According to r2SCAN+rVV10, TbMg(100)/WO₃(001) (remark: this method failed a lab check: work of separation) has an interface separation energy of 4.60 J/m2.
According to r2SCAN+rVV10, Cs₂HgO₂(101)/MgF₂(100), fit 2 has an interface separation energy of 0.127 J/m2, a minimum interfacial distance of 3.14 Å and a dipole-induced potential shift at the interface of -0.149 eV.
According to r2SCAN+rVV10, P21/m Bi2In4S9(100) on Fd-3m Ge(100), fit 2 has an interface separation energy of 0.611 J/m2, a minimum interfacial distance of 2.27 Å and a dipole-induced potential shift at the interface of 0.141 eV.
According to r2SCAN+rVV10, BaMg₂Bi₂(0001)/SnO₂(101), fit 3 has an interface separation energy of 1.73 J/m2, a minimum interfacial distance of 1.93 Å and a dipole-induced potential shift at the interface of -1.99 eV.
At the r2SCAN+rVV10 level, ferroelectric orthorhombic ZrO₂(100)/ZrGeO₄(001) shows an interface separation energy of 3.08 J/m2, a minimum interfacial distance of 2.14 Å and a dipole-induced potential shift at the interface of 0.0593 eV.
At the r2SCAN+rVV10 level, F-43m CdTe(110) on Pnma La2TiO5(001) shows an interface separation energy of 0.450 J/m2, a minimum interfacial distance of 2.14 Å and a dipole-induced potential shift at the interface of 0.708 eV.
At the r2SCAN+rVV10 level, P21/c Pd7Se2(001) on Pm-3m NdCd(110), fit 4 shows an interface separation energy of 3.34 J/m2, a minimum interfacial distance of 2.71 Å and a Φ(Pd₇Se₂) − Φ(NdCd) of 1.32 eV.
According to r2SCAN+rVV10, Bi₂Se₃(0001)/cubic HfO₂(111) has an interface separation energy of 0.294 J/m2, a minimum interfacial distance of 3.17 Å and a dipole-induced potential shift at the interface of -0.128 eV.
According to r2SCAN+rVV10, CsF(100)/InF₃(11-20) has an interface separation energy of 0.501 J/m2, a minimum interfacial distance of 2.02 Å and a dipole-induced potential shift at the interface of -1.90 eV.
According to r2SCAN+rVV10, NaI(100)/Ca₄As₂O(001) has an interface separation energy of 0.719 J/m2, a minimum interfacial distance of 3.06 Å and a dipole-induced potential shift at the interface of 0.361 eV.
According to r2SCAN+rVV10, SrSn₂As₂(0001)/YB₆(111) has an interface separation energy of 0.599 J/m2, a minimum interfacial distance of 2.34 Å and a Φ(SrSn₂As₂) − Φ(YB₆) of -0.325 eV.
According to r2SCAN+rVV10, BaTe(100)/Ta₃N₅(001) has an interface separation energy of 1.30 J/m2, a minimum interfacial distance of 2.59 Å and a dipole-induced potential shift at the interface of 0.0339 eV.
At the r2SCAN+rVV10 level, Au(111)/LaP(100), fit 2 (remark: this method failed a lab check: work of separation) shows an interface separation energy of 1.57 J/m2.
At the r2SCAN+rVV10 level, Pm-3m ThRh3(100) on Fm-3m ThP(100), fit 2 shows an interface separation energy of 3.81 J/m2, a minimum interfacial distance of 2.26 Å and a Φ(ThRh₃) − Φ(ThP) of 1.98 eV.
According to r2SCAN+rVV10, MgS(100)/AlN(11-20) has an interface separation energy of 2.44 J/m2, a minimum interfacial distance of 2.08 Å and a dipole-induced potential shift at the interface of -0.493 eV.
At the r2SCAN+rVV10 level, GaP(110)/SrMg₂As₂(0001) shows an interface separation energy of 0.801 J/m2, a minimum interfacial distance of 2.45 Å and a dipole-induced potential shift at the interface of 1.50 eV.